DFT results

compound & symmetry & method & mean atomic volume [A^3/atom] \\
\hline
monoclinic Tm2GaSi & P2_1/m & r2SCAN & 21.5 \\